Crystal & Functional & Relative energy vs. the C2221 polymorph [meV per atom] \\
\hline
low quartz (silica) & PW91 & 7.11 \\